Simulation summary

compound; system; method; remark; change in the electrostatic potential step (vacuum above minus below) [V]
monolayer Bi2Se3 on a polar monolayer of α-In2Se3; 1×1 on 1×1 cells, the polar layer strained to fit, as the polar layer's dipole switches from away from Bi2Se3 to toward it; rev-vdW-DF2; not checked against measurements; 2.085